r2SCAN run on Ca5Cu4 (P2_1/c, #14) finished: number of electrons in occupied 3d states per Cu atom = 9.9, normalized first moment of the occupied Cu 3d projected density of states about EF = -2.96 eV
r²SCAN+rVV10 run on NdTeO3Br (P4/nmm, #129) finished: number of electrons in occupied 5d states per Nd atom = 1.2, neodymium 5d band centre (filled states only, valence band top at zero) = -3.72 eV, number of electrons in occupied 5s states per Te atom = 1.5, tellurium 5s band centre (filled states only, valence band top at zero) = -9.09 eV, number of electrons in occupied 5p states per Te atom = 1.9, tellurium 5p band centre (filled states only, valence band top at zero) = -4.68 eV
r2SCAN run on VWMoRu (F-43m) finished: number of electrons in occupied 3d states per V atom = 3.8, normalized first moment of the occupied V 3d projected density of states about EF = -2.50 eV, number of electrons in occupied 5d states per W atom = 4.8, normalized first moment of the occupied W 5d projected density of states about EF = -3.54 eV, number of electrons in occupied 4d states per Mo atom = 5.4, normalized first moment of the occupied Mo 4d projected density of states about EF = -2.97 eV
r2SCAN run on Sc2Zr2Ir3 (R-3m) finished: number of electrons in occupied 3d states per Sc atom = 1.8, normalized first moment of the occupied Sc 3d projected density of states about EF = -2.19 eV, number of electrons in occupied 4d states per Zr atom = 3.0, normalized first moment of the occupied Zr 4d projected density of states about EF = -3.12 eV, number of electrons in occupied 5d states per Ir atom = 8.0, normalized first moment of the occupied Ir 5d projected density of states about EF = -3.21 eV
r²SCAN+rVV10 run on C26H32N4NiO4P2S4 (P-1, #2) finished: number of electrons in occupied 2p states per N atom = 3.9, nitrogen 2p band centre (filled states only, valence band top at zero) = -5.67 eV, number of electrons in occupied 1s states per H atom = 0.6, hydrogen 1s band centre (filled states only, valence band top at zero) = -6.62 eV, number of electrons in occupied 3d states per Ni atom = 8.4, nickel 3d band centre (filled states only, valence band top at zero) = -1.83 eV
r²SCAN+rVV10 run on Cs2MgPu2Se6 (C2/m, #12) finished: number of electrons in occupied 5p states per Cs atom = 6.0, cesium 5p band centre (filled states only, valence band top at zero) = -8.32 eV, number of electrons in occupied 6d states per Pu atom = 2.4, number of electrons in occupied 5f states per Pu atom = 5.1, plutonium 5f band centre (filled states only, valence band top at zero) = -1.31 eV, number of electrons in occupied 4p states per Se atom = 4.7
r2SCAN run on SmFe2Ge2 (I4/mmm) finished: number of electrons in occupied 5d states per Sm atom = 2.3, normalized first moment of the occupied Sm 5d projected density of states about EF = -2.64 eV, number of electrons in occupied 3d states per Fe atom = 6.7, normalized first moment of the occupied Fe 3d projected density of states about EF = -2.72 eV, number of electrons in occupied 4s states per Ge atom = 1.4, normalized first moment of the occupied Ge 4s projected density of states about EF = -9.24 eV
r2SCAN run on ScMgAgAu (F-43m, #216) finished: number of electrons in occupied 3d states per Sc atom = 2.0, normalized first moment of the occupied Sc 3d projected density of states about EF = -2.06 eV, number of electrons in occupied 4d states per Ag atom = 9.8, normalized first moment of the occupied Ag 4d projected density of states about EF = -5.37 eV, number of electrons in occupied 5d states per Au atom = 9.7, normalized first moment of the occupied Au 5d projected density of states about EF = -5.07 eV
r2SCAN run on Ca2RhIr3Sn4 (P-4m2, #115) finished: number of electrons in occupied 4d states per Rh atom = 8.6, normalized first moment of the occupied Rh 4d projected density of states about EF = -2.42 eV, number of electrons in occupied 5d states per Ir atom = 8.3, normalized first moment of the occupied Ir 5d projected density of states about EF = -2.60 eV, number of electrons in occupied 5s states per Sn atom = 1.4, normalized first moment of the occupied Sn 5s projected density of states about EF = -8.07 eV
r2SCAN run on Sr2Pd4Sn3As (P-4m2) finished: number of electrons in occupied 4d states per Pd atom = 9.4, normalized first moment of the occupied Pd 4d projected density of states about EF = -3.31 eV, number of electrons in occupied 5s states per Sn atom = 1.5, normalized first moment of the occupied Sn 5s projected density of states about EF = -7.54 eV, number of electrons in occupied 5p states per Sn atom = 2.9, normalized first moment of the occupied Sn 5p projected density of states about EF = -2.78 eV
r2SCAN run on Ho3Ni6Si2 (Im-3m, #229) finished: number of electrons in occupied 5d states per Ho atom = 2.3, normalized first moment of the occupied Ho 5d projected density of states about EF = -2.64 eV, number of electrons in occupied 3d states per Ni atom = 8.9, normalized first moment of the occupied Ni 3d projected density of states about EF = -2.20 eV, number of electrons in occupied 3p states per Si atom = 3.2, normalized first moment of the occupied Si 3p projected density of states about EF = -3.86 eV
r2SCAN run on ZrMn6Sn6 (P6/mmm) finished: number of electrons in occupied 5p states per Sn atom = 3.0, normalized first moment of the occupied Sn 5p projected density of states about EF = -3.35 eV